When the (101) surface of ScCoSn (space group Pnma) is calculated with the study of adsorption in BEEF-vdW (on RPBE's structures), the BEEF-vdW error estimate for E$_{ads}$(N) is 0.25 eV.